First-principles data

PBEsol ΔSCF on r²SCAN+rVV10 geometries predicts that a surface Ti atom (bonded to H and 8 Si; 0.1 Å below the adsorbate-free surface's top heavy atom) beside intact adsorbed acetone on clean C54-TiSi2(001) slab (coverage 0.64 per nm²) (remark: its lab check passed, but had no case like this; the thin slab distorts; the surface is metastable, as it has a lower form) has a ΔEB(Ti 2p3/2) relative to the substrate line of 0.33 eV.
RPBE ΔSCF on r²SCAN+rVV10 geometries gives a surface Ti atom (bonded to 5 N, and to O of the adsorbate; 0.1 Å below the adsorbate-free surface's top heavy atom; one of 2 alike) beside reacted CF3COOH (split into C2F3O2 (on Ti) and H (on N)) on pristine TiN(100) (coverage 0.86 per nm²) (remark: its lab check passed, but had no case like this; other products may be lower) a ΔEB(Ti 2p3/2) relative to the substrate line of 0.18 eV.